Calculated properties

Compound, Symmetry, Functional, net magnetization per magnetic atom after relaxation of the spin directions [μB]
Mn5O8, "C2/m, No. 12", r2SCAN+U, 0.00
SrMnAsF, "P4/nmm, No. 129", r²SCAN, 0.00